Simulation summary

[DFT (r2SCAN)] a-InGaZnO (In:Ga:Zn = 2:1:2), Zn atom (neighbours O at 2.03, 2.04, 2.21 and 2.40 Å; H at 1.58 Å; nearest metal Zn at 2.68 Å; 1.58 Å from the defect) at two interstitial H from a split H2 (charge 0; as one H on metal and a hydroxyl; the metals nearest to either H are Zn at 1.6 Å, In at 2.7 Å, In at 2.8 Å, Zn at 2.8 Å and In at 3.1 Å) (remark: not checked against measurements; a learned potential made the glass; with the core hole its sign may differ): Zn 1s binding energy shift without final-state effects, relative to the Zn average in the defect-free film = 0.50 eV, Zn 1s BE shift (initial state only, same atom, defective minus pristine) = -0.02 eV
[DFT (r2SCAN)] diffusion of the interstitial C along the coincidence interface of tetragonal MoSi2(110) with Ti-terminated TiN(111), lattices matched 4:9 by surface cells, in-plane rotation 0.1°, TiN lattice strained to fit by 0.9% and 0.6% (remark: this method missed its lab check; an idealized interface): segregation energy relative to the same defect in bulk MoSi₂ (negative = favourable) = -3.68 eV